Formula  Space group  Theory  Result
Y3As2Te  P-3m1  r²SCAN+rVV10  electrons per atom (filled shells, Y 4d) 2.0; electrons per atom (filled shells, As 4s) 1.5; band centre from the Fermi level (filled shells, As 4s) -11.26 eV; electrons per atom (filled shells, As 4p) 4.0; band centre from the Fermi level (filled shells, As 4p) -3.19 eV; electrons per atom (filled shells, Te 5s) 1.6
Cs2NbF6  P-3m1  r2SCAN meta-GGA  electrons per atom (filled shells, Cs 5p) 5.9; band centre from the valence band top (filled shells, Cs 5p) -9.23 eV; electrons per atom (filled shells, Nb 4d) 2.5; band centre from the valence band top (filled shells, Nb 4d) -5.63 eV; electrons per atom (filled shells, F 2p) 5.6; band centre from the valence band top (filled shells, F 2p) -6.36 eV
BaCaAu2In  I-4m2  r2SCAN meta-GGA  electrons per atom (filled shells, In 5p) 2.8; band centre from the Fermi level (filled shells, In 5p) -2.10 eV
CuZr4Se8  F-43m  r2SCAN meta-GGA  electrons per atom (filled shells, Cu 3d) 9.7; band centre from the Fermi level (filled shells, Cu 3d) -2.45 eV; electrons per atom (filled shells, Zr 4d) 2.7; electrons per atom (filled shells, Se 4p) 4.6; band centre from the Fermi level (filled shells, Se 4p) -3.66 eV
Rb2KZrOF5  I4mm  r2SCAN meta-GGA  electrons per atom (filled shells, Rb 4p) 6.0; band centre from the valence band top (filled shells, Rb 4p) -9.06 eV; electrons per atom (filled shells, K 3p) 6.0; band centre from the valence band top (filled shells, K 3p) -10.62 eV; electrons per atom (filled shells, Zr 4d) 1.7; band centre from the valence band top (filled shells, Zr 4d) -2.81 eV
ordered Pd3In0.75Ga0.25  P4/mmm  r2SCAN meta-GGA  electrons per atom (filled shells, Ga 4s) 1.2; band centre from the Fermi level (filled shells, Ga 4s) -6.46 eV; electrons per atom (filled shells, Ga 4p) 1.9; band centre from the Fermi level (filled shells, Ga 4p) -3.84 eV
Ag2SiS3  Cc  r2SCAN meta-GGA  electrons per atom (filled shells, Ag 4d) 9.9; band centre from the valence band top (filled shells, Ag 4d) -3.01 eV; electrons per atom (filled shells, Si 3p) 2.2; electrons per atom (filled shells, S 3p) 4.8; band centre from the valence band top (filled shells, S 3p) -3.31 eV
CePt3Si  P4mm  r2SCAN meta-GGA  electrons per atom (filled shells, Si 3p) 2.7; band centre from the Fermi level (filled shells, Si 3p) -4.66 eV
La3Zn8In3  Immm  r2SCAN meta-GGA  electrons per atom (filled shells, In 5s) 1.3; band centre from the Fermi level (filled shells, In 5s) -5.53 eV; electrons per atom (filled shells, In 5p) 2.5; band centre from the Fermi level (filled shells, In 5p) -2.64 eV
K2Mo2O5(C2O4)2·2H2O  P21/c  r²SCAN+U+rVV10  electrons per atom (filled shells, C 2p) 1.9; band centre from the valence band top (filled shells, C 2p) -6.14 eV; electrons per atom (filled shells, O 2p) 4.7; band centre from the valence band top (filled shells, O 2p) -2.92 eV
Zr2NbRu5Si2  P4/mbm  r2SCAN meta-GGA  electrons per atom (filled shells, Si 3p) 2.7; band centre from the Fermi level (filled shells, Si 3p) -4.87 eV
Rb3Ta2AsS11  Cc  r²SCAN+rVV10  electrons per atom (filled shells, S 3p) 4.5; band centre from the valence band top (filled shells, S 3p) -2.55 eV
Sr8As5Cl  I-4  r²SCAN+rVV10  electrons per atom (filled shells, As 4s) 1.8; band centre from the valence band top (filled shells, As 4s) -9.19 eV; electrons per atom (filled shells, As 4p) 5.0; band centre from the valence band top (filled shells, As 4p) -1.14 eV; electrons per atom (filled shells, Cl 3p) 5.7; band centre from the valence band top (filled shells, Cl 3p) -5.52 eV
C4H8N2O2  Pbca  r²SCAN+rVV10  electrons per atom (filled shells, N 2p) 3.8; band centre from the valence band top (filled shells, N 2p) -5.34 eV
Rb2Pb(CO3)2  R-3m  r2SCAN meta-GGA  electrons per atom (filled shells, Rb 4p) 6.0; band centre from the valence band top (filled shells, Rb 4p) -9.36 eV; electrons per atom (filled shells, Pb 6s) 1.9; band centre from the valence band top (filled shells, Pb 6s) -5.42 eV; electrons per atom (filled shells, Pb 6p) 0.9; band centre from the valence band top (filled shells, Pb 6p) -4.77 eV
LaPdPO  P4/nmm  r2SCAN meta-GGA  electrons per atom (filled shells, La 5d) 1.4; band centre from the Fermi level (filled shells, La 5d) -4.15 eV; electrons per atom (filled shells, La 4f) 0.2; band centre from the Fermi level (filled shells, La 4f) -3.32 eV; electrons per atom (filled shells, Pd 4d) 9.2; band centre from the Fermi level (filled shells, Pd 4d) -4.12 eV
LaAg3In2  Cmmm  r2SCAN meta-GGA  electrons per atom (filled shells, In 5s) 1.2; band centre from the Fermi level (filled shells, In 5s) -6.01 eV; electrons per atom (filled shells, In 5p) 2.5; band centre from the Fermi level (filled shells, In 5p) -2.78 eV
CsK2Cu2F7  I4/mmm  r²SCAN+U  electrons per atom (filled shells, F 2p) 5.8; band centre from the valence band top (filled shells, F 2p) -2.89 eV
sodium tetrafluoroantimonate  P21/c  r²SCAN+rVV10  electrons per atom (filled shells, Sb 5s) 1.6; band centre from the valence band top (filled shells, Sb 5s) -5.16 eV; electrons per atom (filled shells, Sb 5p) 1.2; band centre from the valence band top (filled shells, Sb 5p) -3.72 eV; electrons per atom (filled shells, F 2p) 5.6; band centre from the valence band top (filled shells, F 2p) -3.31 eV
SrMgAuZn2  Imm2  r2SCAN meta-GGA  electrons per atom (filled shells, Au 5d) 9.8; band centre from the Fermi level (filled shells, Au 5d) -4.94 eV; electrons per atom (filled shells, Zn 3d) 10; band centre from the Fermi level (filled shells, Zn 3d) -7.41 eV
ZrCuAgZn  F-43m  r2SCAN meta-GGA  electrons per atom (filled shells, Zn 3d) 9.9; band centre from the Fermi level (filled shells, Zn 3d) -7.55 eV
ZrNb2Sb  Cmcm  r2SCAN meta-GGA  electrons per atom (filled shells, Zr 4d) 3.3; band centre from the Fermi level (filled shells, Zr 4d) -2.11 eV; electrons per atom (filled shells, Nb 4d) 4.2; band centre from the Fermi level (filled shells, Nb 4d) -1.85 eV; electrons per atom (filled shells, Sb 5s) 1.4; band centre from the Fermi level (filled shells, Sb 5s) -10.56 eV
Rh3Ir2Pt  P4/mmm  r2SCAN meta-GGA  electrons per atom (filled shells, Rh 4d) 8.2; band centre from the Fermi level (filled shells, Rh 4d) -3.25 eV; electrons per atom (filled shells, Ir 5d) 7.8; band centre from the Fermi level (filled shells, Ir 5d) -3.84 eV; electrons per atom (filled shells, Pt 5d) 8.8; band centre from the Fermi level (filled shells, Pt 5d) -3.72 eV
C12H14O5S  P-1  r²SCAN+rVV10  electrons per atom (filled shells, S 3p) 1.4; band centre from the valence band top (filled shells, S 3p) -6.70 eV
TiWO4  P2/m  r²SCAN+U  electrons per atom (filled shells, Ti 3d) 1.8; band centre from the valence band top (filled shells, Ti 3d) -5.35 eV; electrons per atom (filled shells, W 5d) 3.5; band centre from the valence band top (filled shells, W 5d) -4.25 eV; electrons per atom (filled shells, O 2p) 4.9; band centre from the valence band top (filled shells, O 2p) -4.82 eV
SrPd2As2  I4/mmm  r2SCAN meta-GGA  electrons per atom (filled shells, Pd 4d) 9.3; band centre from the Fermi level (filled shells, Pd 4d) -3.21 eV; electrons per atom (filled shells, As 4s) 1.7; band centre from the Fermi level (filled shells, As 4s) -11.24 eV; electrons per atom (filled shells, As 4p) 3.8; band centre from the Fermi level (filled shells, As 4p) -3.54 eV
Fe2Co2Ni3  C2/m  r2SCAN meta-GGA  electrons per atom (filled shells, Fe 3d) 6.6; band centre from the Fermi level (filled shells, Fe 3d) -3.32 eV; electrons per atom (filled shells, Co 3d) 7.7; band centre from the Fermi level (filled shells, Co 3d) -2.88 eV; electrons per atom (filled shells, Ni 3d) 8.8; band centre from the Fermi level (filled shells, Ni 3d) -2.26 eV
Ta4PtSi  P4/mcc  r2SCAN meta-GGA  electrons per atom (filled shells, Ta 5d) 4.0; band centre from the Fermi level (filled shells, Ta 5d) -2.36 eV; electrons per atom (filled shells, Pt 5d) 8.6; band centre from the Fermi level (filled shells, Pt 5d) -4.91 eV; electrons per atom (filled shells, Si 3p) 3.0; band centre from the Fermi level (filled shells, Si 3p) -4.38 eV
Sr3RhZn2  Pnma  r2SCAN meta-GGA  electrons per atom (filled shells, Rh 4d) 9.0; band centre from the Fermi level (filled shells, Rh 4d) -2.01 eV; electrons per atom (filled shells, Zn 3d) 10; band centre from the Fermi level (filled shells, Zn 3d) -7.32 eV
RbWBr6  C2/c  r²SCAN+U+rVV10  electrons per atom (filled shells, Rb 4p) 6.0; band centre from the valence band top (filled shells, Rb 4p) -9.79 eV; electrons per atom (filled shells, W 5d) 4.3; electrons per atom (filled shells, Br 4p) 5.3; band centre from the valence band top (filled shells, Br 4p) -2.11 eV
Li2LaAtO6  R-3  r2SCAN meta-GGA  electrons per atom (filled shells, O 2p) 5.0; band centre from the valence band top (filled shells, O 2p) -1.53 eV
La2Pt3Ge  Pmm2  r2SCAN meta-GGA  electrons per atom (filled shells, La 5d) 2.0; band centre from the Fermi level (filled shells, La 5d) -2.98 eV; electrons per atom (filled shells, La 4f) 0.2; band centre from the Fermi level (filled shells, La 4f) -2.26 eV; electrons per atom (filled shells, Pt 5d) 9.0; band centre from the Fermi level (filled shells, Pt 5d) -3.31 eV